Calculated properties

Crystal, Symmetry, System, Functional, Remark, Surface energy [J/m2]
perovskite-type YRh3B(210) surface, -, -, PBEsol, -, 2.53
orthorhombic Ni4AgBi5(311) surface, Cmcm, without spin polarization, r²SCAN+rVV10, -, 0.86
orthorhombic Mg4Ni3O8(010) surface, Cmmm, -, r2SCAN, may be polar, 1.22
monoclinic GaV3O8(110) surface, Cm, -, r²SCAN+U+rVV10, -, 0.85
orthorhombic LaGaO3, Pnma, (012) surface, r2SCAN, -, 1.30
hexagonal Ba6IrGa2(0001) surface, P-62m, -, r2SCAN, -, 0.36
monoclinic Na3SbO(10-1) surface, P21, -, r²SCAN+rVV10, -, 0.53
hexagonal ScNi4Si(10-11) surface, P63/mmc, without spin polarization, r2SCAN, -, 1.94
Cu6Ge, R-3m, (01-18) surface, r2SCAN, -, 1.47
cubic Li2PtGa(331) surface, F-43m, -, r2SCAN, -, 0.96
tetragonal Hg2TiTe4(101) surface, I-4, -, r²SCAN+rVV10, perhaps lowered by a distortion, 0.30
trigonal GeSi(10-10) surface, P-3m1, -, r2SCAN, -, 1.14
rhombohedral NaSc(CO3)2(10-14) surface, R-3, -, r2SCAN, -, 0.58
6H-AlN, P63mc, (21-30) surface, r2SCAN, -, 2.71
FeGe16Si6O44(PO4), P1, (01-1) surface, r2SCAN, -, 1.24
trigonal Sc7As3S6(2-1-11) surface, P-31m, -, r2SCAN, -, 0.78